Calculated properties

formula, space group, functional, formation energy [eV/atom]
CaLaRu2Ge2, P4mm, r²SCAN, -0.68
HfTaN2, Pbcm, r²SCAN, -1.54
CeB2O4F, "Pbca, no. 61", r2SCAN+U, -3.28
La5ScAg4, "P4/mmm, no. 123", r²SCAN, -0.19
Y2InGe2, "Cmmm, no. 65", r²SCAN, -0.73
ZrTaCr, "Imma, no. 74", r²SCAN, 0.08
V4OF11, "P1, no. 1", r2SCAN+U, -3.11
LaTa2Ni9, "R-3m, no. 166", r²SCAN, -0.21
AcCrOSe2, "C2/m, no. 12", r²SCAN, -2.15
RbInBr6, P1, r2SCAN+rVV10, -0.99
SrAc2H4S2, "I4/mmm, no. 139", r²SCAN, -1.42
LaRu2AlC, "Cmcm, no. 63", r²SCAN, -0.43
ScMgPdCu, F-43m, r²SCAN, -0.51
Sr2Pt4Sn3Si, "P-4m2, no. 115", r²SCAN, -0.83
K2AgPuCl8, "P-1, no. 2", r2SCAN+U, -1.71
Ca2Ga2Al, C2/m, r²SCAN, -0.51
Y3GeO2, Immm, r²SCAN, -2.21
PbZn4SiTeO10, "Pnma, no. 62", r²SCAN, -1.77
Ag2Sb2S5, "P-1, no. 2", r²SCAN, -0.13
Cs3TiF6, "Immm, no. 71", r2SCAN+U, -3.32
Mn4Pd4Pt5, I4/m, r²SCAN, -0.49
MnHCl3, "P-1, no. 2", r2SCAN+U+rVV10, -1.19
Ag3SeS, "P-1, no. 2", r²SCAN, -0.07
C15H11Br2MnN3, "C2/c, no. 15", r2SCAN+rVV10, -0.12